DFT results

| crystal | symmetry | case | functional | result |
|---|---|---|---|---|
| Pb₂HfTiO₆ | P4mm | under biaxial strain of +0.75% in the (100) plane | GGA-PBE | frequency of the lowest Γ-point optical mode (negative values denote imaginary frequencies) 40.41 cm^-1; average high-frequency dielectric constant 6.206; mean long-wavelength refractive index 2.491 |
| ZrGeSi₄N₈ | I4̄ | - | PET-OMat-S (machine-learned potential) | frequency of the lowest Γ-point optical mode (negative values denote imaginary frequencies) 84.77 cm^-1 |
| Ga₂AlBAs₄ | Pmm2 | - | rVV10 | frequency of the lowest Γ-point optical mode (negative values denote imaginary frequencies) -164.3 cm^-1 |
| WMoRu₆ | P6̄m2 | - | MACE-MPA-0 (machine-learned potential) | frequency of the lowest Γ-point optical mode (negative values denote imaginary frequencies) 99.12 cm^-1 |
| Na3As | P63/mmc | - | DFT-LDA | frequency of the lowest Γ-point optical mode (negative values denote imaginary frequencies) 66.13 cm^-1 |
| CuAu-ordered GaAlN2 | P-4m2 | +1% biaxial strain in the (001) plane | vdW-DF | frequency of the lowest Γ-point optical mode (negative values denote imaginary frequencies) 250.8 cm^-1 |
| Fe₂Co₄InAl | R3̄m | - | MACE-MPA-0 (machine-learned potential) | frequency of the lowest Γ-point optical mode (negative values denote imaginary frequencies) 119.9 cm^-1 |
| AgAl₃ | Pm3̄m | in the CuAl₃ lattice | GGA-PBEsol | frequency of the lowest Γ-point optical mode (negative values denote imaginary frequencies) 136.9 cm^-1 |
| Bi₃SbS₆ | R3̄m | - | PBE+D3(BJ) | frequency of the lowest Γ-point optical mode (negative values denote imaginary frequencies) 45.63 cm^-1 |
| FePtNi₃ | I4mm | - | PET-OMat-S (machine-learned potential) | frequency of the lowest Γ-point optical mode (negative values denote imaginary frequencies) 93.07 cm^-1 |
| gallium antimonide | - | sheet | r²SCAN | frequency of the lowest Γ-point optical mode (negative values denote imaginary frequencies) -103.1 cm^-1 |
| Al₃P₂As | I4̄m2 | - | GGA-PBE | frequency of the lowest Γ-point optical mode (negative values denote imaginary frequencies) 106.7 cm^-1; average high-frequency dielectric constant 8.598 |